First-principles data

* PbClF(001) [P4/nmm] on PtP2(100) [Pa-3]: r2SCAN+rVV10 work per unit area to separate the interface into two free surfaces 0.740 J m⁻², shortest film–substrate distance 2.64 Å, interfacial dipole -0.209 eV
* Nb3Pt(100) [Pm-3n]/LiCl(100) [Fm-3m] Schottky contact: r2SCAN+rVV10 with HSE06 band edges (remark: this method failed a lab check: a barrier's change between two metals on one substrate) n-type Schottky barrier 3.33 eV, p-type Schottky barrier 4.56 eV
* Nb3Ge(100) [Pm-3n] on NaF(100) [Fm-3m]: r2SCAN+rVV10 shortest film–substrate distance 2.21 Å, interfacial dipole 1.71 eV
* SnO2(100) [P4_2/mnm] with an AlF3(01-12) [R-3c] overlayer: r2SCAN+rVV10 with HSE06 band edges valence band offset (AlF3 relative to SnO2) -2.33 eV, conduction band offset (AlF3 relative to SnO2) 5.57 eV
* CdS(11-20) [P6_3mc] on Sr2SnS4(100) [Ama2], fit 2: r2SCAN+rVV10 work per unit area to separate the interface into two free surfaces 0.490 J m⁻², shortest film–substrate distance 2.61 Å, interfacial dipole 1.52 eV
* Y5Si3(10-10) [P6_3/mcm]/BaSnO3(100) [Pm-3m] Schottky contact: r2SCAN+rVV10 with HSE06 band edges (remark: this method failed a lab check: a barrier's change between two metals on one substrate) n-type Schottky barrier -0.882 eV, p-type Schottky barrier 3.47 eV
* Pm-3m Fe4N(110) on R-3c LaAlO3(11-20), fit 3: r2SCAN+rVV10 shortest film–substrate distance 1.93 Å, interfacial dipole 0.403 eV
* Ir(001)–TiO2-ended SrTiO3(001) interface: r2SCAN+rVV10 with HSE06 band edges n-type Schottky barrier 0.792 eV
* Fm-3m Ir(111) on P4/mmm MnGa(101), fit 2: r2SCAN+rVV10 work per unit area to separate the interface into two free surfaces 4.63 J m⁻², shortest film–substrate distance 2.60 Å, contact potential 1.02 eV
* MnO2(110) [P4_2/mnm] with an InAs(110) [F-43m] overlayer: r2SCAN+rVV10 with HSE06 band edges valence band offset (InAs relative to MnO2) 1.50 eV, conduction band offset (InAs relative to MnO2) 0.0119 eV
* LiPb(11-20) [R-3m]/LiF(100) [Fm-3m] Schottky contact, fit 2: r2SCAN+rVV10 with HSE06 band edges (remark: this method failed a lab check: a barrier's change between two metals on one substrate) n-type Schottky barrier 5.33 eV, p-type Schottky barrier 6.52 eV
* Ga2O3(100) [C2/m] with a MgF2(100) [P4_2/mnm] overlayer: r2SCAN+rVV10 with HSE06 band edges valence band offset (MgF2 relative to Ga2O3) -2.49 eV, conduction band offset (MgF2 relative to Ga2O3) 2.98 eV